Simulation summary

cesium thallium scandium sulfide CsTlSc2S4 (P-6m2, hexagonal) by DFT-r2SCAN → ⟨V_Bader⟩(Cs) 32.3 Å³, ⟨V_Bader⟩(Tl) 28.3 Å³, ⟨V_Bader⟩(Sc) 10.3 Å³, ⟨V_Bader⟩(S) 28.8 Å³
Y6InAl2 intermetallic (Immm, orthorhombic) by DFT-r2SCAN → ⟨V_Bader⟩(Y) 23.1 Å³, ⟨V_Bader⟩(In) 48.1 Å³, ⟨V_Bader⟩(Al) 34.9 Å³
strontium yttrium silver telluride SrYAgTe3 (P21/m, monoclinic) by r²SCAN+rVV10 → ⟨V_Bader⟩(Ag) 21.2 Å³, ⟨V_Bader⟩(Sr) 20.6 Å³, ⟨V_Bader⟩(Y) 16.2 Å³, ⟨V_Bader⟩(Te) 43.4 Å³
rubidium scandium uranium selenide Rb3Sc2USe6 (C2/m, monoclinic) by r²SCAN+rVV10 → ⟨V_Bader⟩(Rb) 27.7 Å³, ⟨V_Bader⟩(Sc) 11.2 Å³, ⟨V_Bader⟩(U) 22.2 Å³, ⟨V_Bader⟩(Se) 36.2 Å³
Ti2AlSn3 (Amm2) by DFT-r2SCAN → ⟨V_Bader⟩(Ti) 12.6 Å³, ⟨V_Bader⟩(Al) 14.7 Å³, ⟨V_Bader⟩(Sn) 26.1 Å³
orthorhombic SmAlO3 by DFT-r2SCAN → ⟨V_Bader⟩(Sm) 14.1 Å³, ⟨V_Bader⟩(Al) 3.1 Å³, ⟨V_Bader⟩(O) 11.7 Å³
La2Rh2Al intermetallic (Immm, orthorhombic) by DFT-r2SCAN → ⟨V_Bader⟩(La) 22.4 Å³, ⟨V_Bader⟩(Rh) 26.3 Å³, ⟨V_Bader⟩(Al) 14.0 Å³
Sc4CoNi3 (P4/mmm) by DFT-r2SCAN → ⟨V_Bader⟩(Sc) 10.8 Å³, ⟨V_Bader⟩(Co) 20.4 Å³, ⟨V_Bader⟩(Ni) 20.4 Å³
thallium erbium fluoride TlErF4 (Cmcm, orthorhombic) by DFT-r2SCAN → ⟨V_Bader⟩(Tl) 31.8 Å³, ⟨V_Bader⟩(Er) 12.6 Å³, ⟨V_Bader⟩(F) 17.2 Å³
K3Ho2YO6 (C2/m) by DFT-r2SCAN → ⟨V_Bader⟩(K) 18.4 Å³, ⟨V_Bader⟩(Ho) 13.4 Å³, ⟨V_Bader⟩(Y) 12.7 Å³, ⟨V_Bader⟩(O) 15.9 Å³
C12H15Cl3 (P-1, triclinic) by r²SCAN+rVV10 → ⟨V_Bader⟩(C) 9.2 Å³, ⟨V_Bader⟩(H) 6.0 Å³, ⟨V_Bader⟩(Cl) 29.8 Å³
Ca3MgCu intermetallic (P21/m, monoclinic) by DFT-r2SCAN → ⟨V_Bader⟩(Ca) 19.8 Å³, ⟨V_Bader⟩(Mg) 63.0 Å³, ⟨V_Bader⟩(Cu) 33.8 Å³